Relaxed structures from a DFT study of the aqueous cleavage of the Hf-N bond of HfF3-NHHf(OH)3 (a cluster model of the oxidised surface of a nitride of Hf) by HF with H3O⁺; 3 further explicit waters, its parts already together

They can include metastable forms and fragments. Learned potentials proposed many of the starting structures.

The reactants' complex (4 F, 14 H, 2 Hf, 1 N and 7 O atoms, charge +1, singlet), relaxed in B3LYP-D4 in a continuum of water:
28
pbc="F F F"
O -2.142 -0.279 -1.14
Hf -1.53 -0.963 0.797
O -3.087 -2.06 1.225
O -1.417 0.838 1.607
N 0.364 -1.53 -0.181
Hf 2.224 -0.2 0.127
F 3.744 1.07 0.016
F 3.377 -1.736 -0.329
F 2.052 -0.701 2.054
F -0.597 0.981 -2.536
O 0.214 3.162 -1.265
O 0.987 1.549 0.667
O -0.358 -1.867 2.472
O 1.733 0.292 -1.958
H -1.499 0.27 -1.764
H -3.29 -2.999 1.105
H 0.138 1.402 1.164
H 0.65 -2.461 0.144
H -1.968 1.26 2.282
H -2.751 -0.795 -1.692
H 0.204 -1.638 -1.188
H -0.507 3.742 -0.977
H 0.753 2.216 -0.052
H -0.212 2.453 -1.808
H -0.767 -1.9 3.354
H 0.552 -1.506 2.58
H 2.351 0.844 -2.464
H 0.784 0.556 -2.238

An intermediate (4 F, 14 H, 2 Hf, 1 N and 7 O atoms, charge +1, singlet), relaxed in B3LYP-D4 in a continuum of water:
28
pbc="F F F"
O -2.411 1.083 -1.367
Hf -0.825 0.817 -0.297
O -0.441 3 0.218
O 0.414 1.429 -2.071
N -0.542 -1.339 -0.708
Hf -0.132 -3.038 0.81
F 1.539 -1.944 1.214
F 0.764 -4.121 -0.582
F -1.968 -3.69 0.394
F 0.195 -4.339 2.287
O 2.931 1.72 -1.205
O -1.064 -1.761 2.414
O -1.621 0.628 1.548
O 1.226 0.587 0.599
H -3.103 1.219 -2.021
H 0.23 3.5 -0.277
H 0.064 2.009 -2.765
H -1.35 -1.647 -1.262
H 3.642 1.196 -1.608
H 1.377 1.636 -1.939
H 0.254 -1.393 -1.357
H 3.313 2.599 -1.046
H -1.783 -2.138 2.945
H -0.33 3.236 1.154
H -1.332 -0.818 2.163
H -2.504 0.937 1.797
H 1.473 -0.331 0.874
H 1.984 0.963 0.088

The products' complex (4 F, 14 H, 2 Hf, 1 N and 7 O atoms, charge +1, singlet), relaxed in B3LYP-D4 in a continuum of water:
28
pbc="F F F"
O 0.008 -1.253 1.184
Hf -1.503 -0.307 0.229
O -2.984 0.598 -1.258
O -2.972 -0.586 1.462
N -2.123 -2.289 -0.891
Hf 3.278 1.269 0.203
F 1.939 1.324 -1.333
F 4.684 0.269 -0.765
F 4.218 1.316 1.956
F 3.928 3.066 -0.315
O 1.537 1.937 1.367
O 2.482 -0.761 0.663
O -0.193 -0.129 -1.593
O -0.871 1.594 0.643
H -0.099 -1.764 1.999
H -3.927 0.365 -1.24
H 1.561 1.972 2.335
H -1.543 -2.545 -1.696
H -3.785 -0.778 1.938
H -2.743 0.728 -2.19
H -2.078 -3.082 -0.243
H -3.088 -2.249 -1.232
H 2.871 -1.558 0.273
H 0.553 1.821 1.075
H 0.622 0.437 -1.521
H 0.003 -0.832 -2.232
H -1.282 2.402 0.303
H 1.506 -0.965 0.879

The reactants' complex (4 F, 14 H, 2 Hf, 1 N and 7 O atoms, charge +1, singlet), relaxed in B3LYP-D4 in a continuum of water:
28
pbc="F F F"
O 0.435 2.281 0.526
Hf -0.86 -1.24 -0.243
O -2.849 -1.42 -1.298
O -1.918 -0.309 1.458
N 0.979 -0.65 0.884
Hf 2.351 1.129 0.515
F 3.11 2.715 -0.404
F 2.524 1.675 2.405
F 3.982 0.025 0.662
F -1.134 1.867 2.296
O -1.047 -3.064 0.338
O 2.081 0.424 -1.577
O -1.207 0.848 -1.05
O 0.31 -1.427 -1.895
H -0.245 2.144 1.345
H -3.393 -0.648 -1.526
H 0.498 3.234 0.349
H 1.604 -1.463 0.806
H -2.176 -0.879 2.2
H 2.229 0.99 -2.35
H 0.734 -0.607 1.88
H -1.282 -3.973 0.55
H 1.424 -0.309 -1.825
H -3.458 -2.148 -1.088
H -0.616 1.52 -0.62
H -1.119 0.965 -2.01
H -1.622 0.605 1.847
H 0.666 -2.283 -2.177
